Calculated properties

Ga$_{4}$PAsSb$_{2}$ (space group Pmm2, orthorhombic) (uniaxial strain ε = +0.75% along [010]) was studied in B3PW91, where its calculated band gap equals 1.0 eV.